At the ωB97M-V/SMD//B3LYP-D4 level, the aqueous cleavage of the Si-H bond of Si(GeH3)2F-H (a cluster model of SiGe) by F⁻ (3 further explicit waters, etchant at 1 mol/L, associative path) (remark: this method missed its lab check; the change with temperature is unreliable) shows a Gibbs energy barrier at 80 °C (largest rise from the reactants or any minimum reached first) of 108.1 kJ/mol and a log10 of the Eyring rate per bond in s⁻¹ (80 °C, 1 mol/L of etchant) of -3.1.

According to ωB97M-V/SMD//B3LYP-D4, H$_{3}$O⁺-mediated Si–N hydrolysis in the SiN_x cluster model Si(OH)$_{3}$-NH$_{2}$ in aqueous acid (no further explicit waters, etchant at 1 mol/L, associative path) (remark: this method missed its lab check; the change with temperature is unreliable; with so few waters the separated reactants lie too high, so the etchant seems too reactive; ωB97M-V's Si-N barriers are far below those from measured etch rates) has a Gibbs energy barrier at 80 °C (largest rise from the reactants or any minimum reached first) of 69.5 kJ/mol, a log10 of the Eyring rate per bond in s⁻¹ (80 °C, 1 mol/L of etchant) of 2.6, a Gibbs energy barrier at 160 °C (largest rise from the reactants or any minimum reached first) of 69.8 kJ/mol and a log10 of the Eyring rate per bond in s⁻¹ (160 °C, 1 mol/L of etchant) of 4.5.

According to ωB97M-V/SMD//B3LYP-D4, the Si-H cleavage reaction between the HF$_{2}$⁻ anion and SiGe in aqueous media (cluster model: SiH$_{2}$(GeH$_{3}$)-H) (microsolvated by 3 extra waters, 1 mol/L etchant, associative route) (remark: this method missed its lab check; the change with temperature is unreliable) has a Gibbs energy barrier at 80 °C (largest rise from the reactants or any minimum reached first) of 81.8 kJ/mol and a log10 of the Eyring rate per bond in s⁻¹ (80 °C, 1 mol/L of etchant) of 0.8.

At the ωB97M-V/SMD//B3LYP-D4 level, Si–Si bond cleavage in the SiGe cluster model SiH(GeH$_{3}$)$_{2}$-SiH$_{3}$ by HF$_{2}$⁻ in aqueous solution (microsolvated by 3 extra waters, 1 mol/L etchant, associative route) (remark: this method missed its lab check; the change with temperature is unreliable) shows a Gibbs energy barrier at 80 °C (largest rise from the reactants or any minimum reached first) of 123.4 kJ/mol and a log10 of the Eyring rate per bond in s⁻¹ (80 °C, 1 mol/L of etchant) of -5.4.

At the ωB97M-V/SMD//B3LYP-D4 level, H$_{3}$O⁺-mediated Si–N hydrolysis in the SiN_x cluster model Si(NH$_{2}$)(OH)$_{2}$-N(SiH$_{3}$)$_{2}$ in aqueous acid (microsolvated by 3 extra waters, 1 mol/L etchant, associative route) (remark: this method missed its lab check; the change with temperature is unreliable; ωB97M-V's Si-N barriers are far below those from measured etch rates) shows a Gibbs energy barrier at 80 °C (largest rise from the reactants or any minimum reached first) of 43.5 kJ/mol, a log10 of the Eyring rate per bond in s⁻¹ (80 °C, 1 mol/L of etchant) of 6.4, a Gibbs energy barrier at 160 °C (largest rise from the reactants or any minimum reached first) of 62.6 kJ/mol and a log10 of the Eyring rate per bond in s⁻¹ (160 °C, 1 mol/L of etchant) of 5.4.

At the ωB97M-V/SMD//B3LYP-D4 level, the aqueous cleavage of the Si-O bond of Si(OH)2F-OSiH3 (a cluster model of SiO2) by H2O2 (keeping its O-O bond) (3 further explicit waters, etchant at 1 mol/L, associative path) (remark: this method missed its lab check; the change with temperature is unreliable) shows a Gibbs energy barrier at 80 °C (largest rise from the reactants or any minimum reached first) of 90.1 kJ/mol and a log10 of the Eyring rate per bond in s⁻¹ (80 °C, 1 mol/L of etchant) of -0.5.

According to ωB97M-V/SMD//B3LYP-D4, Si–Ge bond cleavage in Si(GeH$_{3}$)$_{3}$-GeH$_{3}$ (a cluster model of SiGe) by OH⁻ in aqueous solution (microsolvated by 3 extra waters, 1 mol/L etchant, associative route) (remark: this method missed its lab check; the change with temperature is unreliable; ωB97M-V's barriers for Ge and SiGe are far above those from measured etch rates) has a Gibbs energy barrier at 80 °C (largest rise from the reactants or any minimum reached first) of 66.4 kJ/mol and a log10 of the Eyring rate per bond in s⁻¹ (80 °C, 1 mol/L of etchant) of 3.0.

According to ωB97M-V/SMD//B3LYP-D4, B–O bond cleavage in B(OH)$_{2}$-OSi(OH)$_{3}$ (a borosilicate glass cluster model) by HF in aqueous solution (microsolvated by 3 extra waters, 1 mol/L etchant, associative route) (remark: this method missed its lab check; the change with temperature is unreliable) has a Gibbs energy barrier at 80 °C (largest rise from the reactants or any minimum reached first) of 61.6 kJ/mol and a log10 of the Eyring rate per bond in s⁻¹ (80 °C, 1 mol/L of etchant) of 3.7.